PBE0-D3(BJ)/SMD//B3LYP-D4 run on aqueous cleavage of the Si-H bond of Si(OSiH3)(SiH3)2-H (a cluster model of silicon's native oxide) by F⁻ with NH4⁺, 3 additional explicit water molecules, 1 M preassociated etchant, associative pathway (remark: this method missed its lab check) finished: Gibbs free energy of the reactant complex relative to the separated reactants at 25 °C = 20.9 kJ mol⁻¹, ΔGIM relative to the sum of the isolated reactants (adduct intermediate, T = 25 °C) = 33.5 kJ mol⁻¹, ΔG(separated reactants → TS2) for Si–H bond cleavage with transfer of H at 25 °C = 69.3 kJ mol⁻¹, Gibbs energy ΔG of the post-reactive complex relative to the reactants at infinite separation (25 °C) = -32.0 kJ mol⁻¹
ωB97M-V/SMD//B3LYP-D4 run on the aqueous cleavage of the Ge-Ge bond of Ge(GeH3)(OH)2-GeH3 (a cluster model of germanium) by F⁻, 2 further explicit waters, etchant at 1 mol/L, associative path (remark: this method missed its lab check) finished: Gibbs free energy of the reactant complex relative to the separated reactants at 25 °C = 12.6 kJ mol⁻¹, Gibbs energy of activation Δ‡G for TS1 measured from the isolated reactants (formation of the Ge-F bond, 25 °C) = 34.9 kJ mol⁻¹, Gibbs free energy of the first intermediate (adduct) relative to the separated reactants at 25 °C = 31.9 kJ mol⁻¹, free energy of the second transition state (Ge–Ge bond breaking) with respect to the isolated reactants at 25 °C = 87.7 kJ mol⁻¹, relative Gibbs energy ΔG of INT2 (bond cleaved, incoming group bound to the central atom, 25 °C, separated reactants as zero) = 78.6 kJ mol⁻¹, relative Gibbs energy of the third transition state (hydrogen transfer, 25 °C, separated reactants = 0) = 106.6 kJ mol⁻¹
LC-ωPBE-D3(BJ)/SMD//B3LYP-D4 run on rupture of the Hf–O linkage of Hf(OSiH3)2(OH)–OSiH3 (a molecular model of hafnium silicate) on reaction with HCl in water, reactants plus 3 explicit H2O, preformed etchant complex conc. 1 M, incoming group attaches to the metal first (remark: this method missed its lab check; includes the metal's uptake of water; the metal may hold too few waters; forms with a further bridge, which can be much lower, were left out) finished: Gibbs free energy of the reactant complex relative to the separated reactants at 25 °C = -81.3 kJ mol⁻¹, Gibbs energy of activation Δ‡G for TS1 measured from the isolated reactants (formation of the Hf-Cl bond, 25 °C) = -35.1 kJ mol⁻¹, free energy of intermediate 1 (bond not yet cleaved, new ligand other than water bound to the metal) at 25 °C with respect to the separated reactants = -82.0 kJ mol⁻¹, ΔG(TS2, 2 H transfers) vs. separated reactants at 25 °C = -42.2 kJ mol⁻¹, Gibbs free energy change at 25 °C from the separated reactants to the second intermediate, with the bond intact and a new non-water ligand on the metal center = -46.1 kJ mol⁻¹, TS3 free energy vs. free reactants (Hf-O bond rupture, 25 °C) = -15.5 kJ mol⁻¹
ωB97M-V/SMD//B3LYP-D4 run on aqueous oxidation of the Ge-H bond of GeH(SiH3)2-H (a SiGe cluster model) by H2O2 with HCl, one-step oxidation by 1 molar preassociated etchant with 3 added explicit waters (remark: this method missed its lab check) finished: Gibbs free energy of the reactant complex relative to the separated reactants at 25 °C = 28.8 kJ mol⁻¹, Gibbs energy at 25 °C of the activated complex (forming Ge···O and H···O, breaking Ge···H and O···O) minus that of the isolated reactants = 129.6 kJ mol⁻¹, Gibbs energy ΔG of the post-reactive complex relative to the reactants at infinite separation (25 °C) = -366.4 kJ mol⁻¹
ωB97M-V/C-PCM//B3LYP-D4 run on the aqueous cleavage of the Si-Si bond of Si(OH)3-SiH2PH2 (a cluster model of phosphorus-doped silicon) by water, 3 further explicit waters, in pure water, associative path (remark: this method missed its lab check) finished: Gibbs free energy of the reactant complex relative to the separated reactants at 25 °C = 8.9 kJ mol⁻¹, Gibbs free energy of the first intermediate (adduct) relative to the separated reactants at 25 °C = 56.0 kJ mol⁻¹, TS2 free energy referenced to the infinitely separated reactants (Si–Si bond rupture and H transfer, 25 °C) = 99.9 kJ mol⁻¹, relative Gibbs energy ΔG of INT2 (bond cleaved, incoming group bound to the central atom, 25 °C, separated reactants as zero) = 76.4 kJ mol⁻¹, Gibbs energy ΔG of the post-reactive complex relative to the reactants at infinite separation (25 °C) = -98.5 kJ mol⁻¹
LC-ωPBE-D3(BJ)/SMD//B3LYP-D4 run on reaction Si(OH)3-OAl(OH)2(H2O) + HF + H3O⁺ (aqueous Si–O cleavage, Al silicate cluster model), 3 additional explicit water molecules, 1 M preassociated etchant, associative pathway (remark: this method missed its lab check; includes the metal's uptake of water; the metal may hold too few waters; forms with a further bridge, which can be much lower, were left out) finished: Gibbs free energy of the reactant complex relative to the separated reactants at 25 °C = -64.1 kJ mol⁻¹, Gibbs energy of activation Δ‡G for TS1 measured from the isolated reactants (formation of the Si-F bond, 25 °C) = -11.3 kJ mol⁻¹, Gibbs free energy of the first intermediate (adduct) relative to the separated reactants at 25 °C = -21.7 kJ mol⁻¹, ΔG(TS2, 2 H transfers) vs. separated reactants at 25 °C = -9.3 kJ mol⁻¹, Gibbs free energy change from the separated reactants to the second intermediate, an adduct, at 25 °C = -43.2 kJ mol⁻¹, TS3 free energy vs. free reactants (Si-O bond rupture, 25 °C) = -10.8 kJ mol⁻¹
PBE0-D3(BJ)/SMD//B3LYP-D4 run on the aqueous cleavage of the Ge-H bond of GeH(SiH3)2-H (a cluster model of SiGe) by water (helped by NH3), 3 further explicit waters, etchant at 1 mol/L, direct path with no adduct (remark: this method missed its lab check) finished: Gibbs free energy of the reactant complex relative to the separated reactants at 25 °C = 28.3 kJ mol⁻¹, ΔGTS relative to the free reactants at 25 °C (Ge–O formed, Ge–H broken, H transferred) = 135.3 kJ mol⁻¹, Gibbs energy ΔG of the post-reactive complex relative to the reactants at infinite separation (25 °C) = 35.9 kJ mol⁻¹
r2SCAN-D4/SMD//B3LYP-D4 run on the aqueous cleavage of the Ta-O bond of TaO(OH)2-OTaO(OH)2 (a cluster model of Ta2O5) by F⁻, no further explicit waters, etchant at 1 mol/L, a path on which the metal first binds the new group (remark: this method missed its lab check; includes the metal's uptake of water; the metal may hold too few waters; with so few waters the separated reactants lie too high, so the etchant seems too reactive; forms with a further bridge, which can be much lower, were left out) finished: Gibbs free energy of the reactant complex relative to the separated reactants at 25 °C = -67.2 kJ mol⁻¹, Gibbs energy of activation Δ‡G for TS1 measured from the isolated reactants (formation of the Ta-F bond, 25 °C) = -55.5 kJ mol⁻¹, intermediate free energy referenced to the free reactants (bond not yet broken, entering group other than water bonded to the metal, 25 °C) = -128.6 kJ mol⁻¹, Gibbs free energy of TS2 (Ta–O bond cleavage) relative to the separated reactants at 25 °C = -54.1 kJ mol⁻¹, Gibbs energy ΔG of the post-reactive complex relative to the reactants at infinite separation (25 °C) = -58.5 kJ mol⁻¹